Calculated properties

Within r²SCAN on r²SCAN+rVV10 geometries, an O atom (bonded to H and C) of intact adsorbed hexafluoroacetylacetone (enol) on bare GaAs (110) substrate (surface coverage 0.74 nm⁻²) is found to have a ground-state QTAIM charge of O of -1.21 e, a Bader charge on core-ionised O, counting the hole's positive charge of -0.99 e and an adsorbate's uptake of Bader electrons in response to core ionisation (overstates the charge transfer) of 0.35. Ag replacing Si in zinc-blende carborundum (3C polytype, q = 0, S = 3/2, ~Td) was studied in r²SCAN on HSE06 geometries, where its integrated spin density summed over all Ag sites equals 0.45 electrons, its integrated spin density summed over all C sites equals 2.38 electrons and its integrated spin density summed over all Si sites equals 0.17 electrons. An O atom (bonded to 4 In; 3.13 Å from the defect) at an O vacancy (charge 0; the missing O was bonded to 4 In; nearest metals In at 1.4 Å, In at 2.0 Å, In at 2.4 Å, In at 2.5 Å and Zn at 3.3 Å) in amorphous In-Zn oxide (In:Zn = 1:1) was studied in LAK on r²SCAN geometries (remark: such values missed their lab check; a learned potential made the glass), where its ¹⁷O C_Q equals -0.91 MHz. Within r²SCAN on r²SCAN+rVV10 geometries, one triplet O2 molecule in As2Se3 with an amorphous structure (diffusion bottleneck in a single cell, its center 1.57 Å from the closest atom of the guest-free glass, closest contact d(O–As) = 2.91 Å) (remark: not checked against measurements; a learned potential made the glass; the search can miss sites where the gas takes an electron or reacts; one of the path's saddles is unconfirmed, so the barrier may be too low) is found to have an ETS − E_gas for permeation (TS: highest point of the easiest path through the glass, gas: free-gas reference state) of 0.81 eV and an ETS − E_min for diffusion (TS: highest point of the easiest path through the glass, min: lowest-energy site) of 0.83 eV. The vanadium interstitial in zinc-blende SiGe (F-43m) (quasi-Td defect in the ordered alloy, charge q = +2, spin state S = 3/2) was studied in HSE06, where its integrated spin density summed over all Ge sites equals 0.45 electrons, its integrated spin density summed over all Si sites equals 0.06 electrons and its integrated spin density summed over all V sites equals 2.49 electrons. Within PBEsol, the band of the antisymmetric Si-N stretch of NH bonded to two Si (one mode per cell) at the reacting site after the step N-H* + SiMe3(NMe2) → N-SiMe3* + HNMe2 on (10-10) face of beta-Si3N4 carrying 4.5 NH2 sites and 4.5 NH sites per nm² (1.3 nm² surface cell) (remark: such values missed their lab check in r2SCAN+rVV10; the product may have lower forms) is found to have a ν̃_harm of 933 cm⁻¹. Within r²SCAN on HSE06 geometries, Y replacing Hf neighboring La replacing Hf in hafnium zirconate (Pc) (polar orthorhombic phase, Hf and Zr in alternate (001) planes, charge -1, spin 1/2, about C1 symmetry, nucleus: Zr with 7 O at 2.04 to 2.30 Å, 4.04 Å from the atom with the most spin) (remark: this charge is never the stable one; the isotropic part is numerically unsure by about 3 MHz; the isotropic part lacks core polarization; in a test radical the isotropic part was over 25% off the all-electron value) is found to have an isotropic component of the ⁹¹Zr hyperfine tensor of -13.6 MHz. A C atom (bonded to 2 F and C, and to N of the surface; one of 2 alike) of intact adsorbed hexafluorobutadiene on bare GaN (10-10) substrate (surface coverage 1.01 nm⁻²) was studied in r²SCAN ΔSCF on r²SCAN+rVV10 geometries (remark: not checked against measurements), where its C 1s XPS chemical shift referenced to the C atom bonded to C and 2 F in the free C4F6 molecule equals -1.60 eV, its initial-state C 1s binding energy shift with respect to C bound to 2 F and another C in gaseous C4F6 equals -0.18 eV and its C 1s final-state shift vs. C with 2 F and one C as nearest neighbors in C4F6 vapor equals -1.42 eV. Within ωB97M-V//ωB97X-D3(BJ), the gas-phase oxidative addition Rh(acac)(cod) + CH3CH2I → Rh(C2H5)(acac)(cod)I (acac: acetylacetonate, cod: 1,5-cyclooctadiene) (remark: this method missed its lab check on activation energies; backside and radical paths weren't searched) is found to have an activation enthalpy at 298 K relative to the separated reactants on the singlet surface of 138.1 kJ mol⁻¹. one chlorine atom introduced into the amorphous W2N structure (most stable site in one supercell, with W atoms at 2.37, 2.46, 2.60 and 2.69 Å) was studied in r²SCAN (remark: a most stable site has a host atom moved to another place, and a lower one may have been missed; a learned potential made the glass), where its Cl net atomic charge (Bader partitioning) equals -0.66 e, its approximate partial atomic volume of chlorine equals 16.6 Å^3 and its maximum host-atom displacement (N atom) equals 3.02 Å. an intermediate of the gas-phase protolysis Ru(dmpd)2 + HI → Ru(dmpd)I + Hdmpd (singlet, whose only reacting bonds are the old Ru-C and the new H-C; Hdmpd: 2,4-dimethyl-1,3-pentadiene, dmpd: 2,4-dimethylpentadienyl) was studied in ωB97X-D3(BJ), where its r_Ru–C (bond cleaved in the reaction) equals 2.15 Å, its bond order (Mayer) of the Ru–C bond broken on going from reactants to products equals 2.32, its r_H–I (bond cleaved in the reaction) equals 2.63 Å, its bond order (Mayer) of the H–I bond broken on going from reactants to products equals 0.18, its ruthenium–iodine distance for the bond that the reaction forms equals 4.06 Å and its bond order (Mayer) of the Ru–I bond formed on going from reactants to products equals 0.10. Within PBE0-D3(BJ) on r²SCAN+rVV10 geometries, the reaction Zn-O + H2S → Zn-SH + H-O of one molecule with one Zn-O bond in InGaZnO4 with an amorphous structure (at one 1.97 Å bond picked for a low transition state and for a low product, with the attacked Zn bonded to 4 O, and the leaving O to 2 Zn and 2 In at angles of 84°, 113° and 166° to the bond) (remark: a learned potential made the glass; the attacked bond doesn't fully break) is found to have a calculated band gap Eg at Γ for the transition structure of 3.13 eV and a calculated Eg(Γ) of the product cell of 2.74 eV. K replacing Ga in beta-gallia (charge -2, on the Ga site with 6 O at 1.94 to 2.07 Å, atom: O with 2 Ga at 1.76 Å and 1 K at 2.29 Å, 2.3 Å from the defect) was studied in PBEsol ΔSCF on r²SCAN geometries (remark: such values missed their lab check), where its O 1s binding energy shift with respect to the corresponding site in the pristine bulk equals -1.83 eV and its O 1s core-level shift with respect to the site-averaged pristine bulk value equals -1.72 eV. a SiH2I adsorbate on Si-terminated Mo3Si(110) bearing 8.9 Cl atoms nm⁻² (supercell area of 1.35 nm²) was studied in r²SCAN+rVV10//rev-vdW-DF2 (remark: the same calculation in rev-vdW-DF2 missed its lab check on clean surfaces; the layer rearranges into a higher form than its reference, and a lower one may exist; an adsorbed state may be short-lived), where its ΔΔE_ads vs. clean surface (positive = weaker binding) equals 1.73 eV. Within ωB97M-V/SMD//B3LYP-D4 with 12 explicit outer waters, aqueous [VO(C2H6O7P2)(H2O)3] (octahedral, doublet, ligand bound by 2 phosphoryl O, protonated at alcohol O and phosphoryl O ×2; ligand, in any protonation state: 1-hydroxyethane-1,1-diphosphonate) is found to have a total IAO charge on the outer water molecules of 0.23 e. Within rev-vdW-DF2, the band of the antisymmetric deformation of CH3 bonded to C (mixed with the scissor of CH2 bonded to C and N; 5 modes per cell) at the reacting site after the step O-H* + SiMe3(NEt2) → O-SiMe2(NEt2)* + CH4 on a-SiO2 terminated by OH at an areal density of 4.1 nm⁻² (1.5 nm² surface cell) (remark: such values missed their lab check in r2SCAN+rVV10; one small patch, and a learned potential made the glass; the product may have lower forms) is found to have an intensity-weighted average harmonic wavenumber of 1444 cm⁻¹.